Compound; Functional; Remark; log₁₀ of an upper limit to the reaction efficiency per collision at 100 °C in the high-pressure limit; log₁₀ of an upper limit to the reaction efficiency per collision at 200 °C in the high-pressure limit; log₁₀ of an upper limit to the reaction efficiency per collision at 300 °C in the high-pressure limit; log₁₀ of an upper limit to the reaction efficiency per collision at 400 °C in the high-pressure limit
gas-phase proton-transfer reaction Sc(CH₃O)₂Cl + CH₃OH → Sc(CH₃O)₃ + HCl; collision-limit rate theory on ωB97M-V//ωB97X-D3(BJ); "this method missed its lab check on rates; no saddle was found, and the real rate may be far lower"; -6.9; -5.6; -4.8; -4.2
vapor-phase conversion of WH₃Cl₂ and BH₃ into WH₄Cl and BH₂Cl by exchange of ligands; collision-limit rate theory on ωB97M-V//ωB97X-D3(BJ); "not checked against measurements; no saddle was found, and the real rate may be far lower; the pair may be trapped as a complex; strong spin-orbit coupling is left out"; -6.3; -4.8; -3.8; -3.1
gas-phase ligand exchange MnCp2 + AlCl3 → MnCpCl + AlCpCl2; collision-limit rate theory on ωB97M-V//ωB97X-D3(BJ); "not checked against measurements; no saddle was found, and the real rate may be far lower; a ground state's spin is unsure; one step's saddle wasn't found in DFT; the pair may be trapped as a complex"; -0.2; -0.2; -0.2; -0.2
the gas-phase ligand exchange TaH3(CH3O)2 + BH3 → TaH4(CH3O) + BH2OCH3; collision-limit rate theory on ωB97M-V//ωB97X-D3(BJ); "not checked against measurements; no saddle was found, and the real rate may be far lower; the pair may be trapped as a complex"; -6.7; -5.0; -3.9; -3.2
gas-phase reaction NiCl₂ + CH₃CH(CH₃)OH → Ni(CH₃CH(CH₃)O)Cl + HCl; collision-limit rate theory on ωB97M-V//ωB97X-D3(BJ); "this method missed its lab check on rates; no saddle was found, and the real rate may be far lower"; -7.4; -5.8; -4.8; -4.1